Crystal & Space group & Case & Functional & Result \\
\hline
rhombohedral nickel boride NiB$_4$ (10$\bar{1}$4) surface & R$\bar{3}$m & no spin & r²SCAN & specific surface energy 2.16 J/m² \\
tetragonal yttrium bismuth oxide Y$_2$BiO$_2$ (101) surface & I4/mmm & - & r²SCAN & specific surface energy 0.85 J/m² \\
monoclinic BiAsO$_4$ & P2$_1$/m & - & r²SCAN & magnetic moment per atom 0.00 μB per atom \\
CuP & Pbca & - & r²SCAN & atomic volume 14.3 Å³/atom \\